Computed values

r2SCAN+rVV10 run on Si (001) (2×1 phase, H-capped elsewhere), band of the antisymmetric Si-H stretch of SiH3 bonded to Si (4 modes per cell) at the reacting site after the step Si2H6(g) → SiH3* + SiH3* (at the two atoms of one dimer (bare Si and bare Si)), cell area 2.4 nm² (remark: not checked against measurements; this method's intensities are noisy on Si and Ge, and weak ones by twofold or more; the product may have lower forms) finished: IR intensity per cell with the field normal to the surface = 11 km/mol